Calculated properties

PBEsol predicts that RhNi3Si2(010) [Pmc21] (13.8 Å film) has a mean density of states in a window of roughly ±0.2 eV centred on EF of 0.321 states/eV per atom.
PBEsol gives Lu substituting for La (6-fold site) in La3Pt9AlB2 [P-3m1] (1 in 6) a ΔE_sub of 0.19 eV.